4H-SiC in P63mc, +1.5% shear strain between [0001] and [1-100]
functional: HSE06 hybrid DFT
theoretical band-gap energy: 3.09 eV
expt.: unstrained SiC (4H, P63mc): band gap 3.3 eV (indirect)

titanium diboride (TiB2) in #141
functional: DFT-LDA
theoretical band-gap energy: 0.00 eV
expt.: TiB2 (P6/mmm): band gap 0 eV (a metal, no gap)